We ran MACE-MPA-0 (machine-learned potential) on YScAlN₃ (space group I4mm) and found that its atomic volume is 12.0 Å³ per atom.